Computed values

- Si, Feᵢ-Al_Si, charge +1, spin 2, about Cs symmetry, nucleus: Si with 3 Si at 2.35 to 2.40 Å, 1 Al at 2.51 Å and 1 Fe at 2.61 Å, 2.61 Å from the atom with the most spin, mean of 2 alike: DD-PBE0 on HSE06 geometries ∫(ρ↑ − ρ↓) dV over the atom's Voronoi cell 0.098 electrons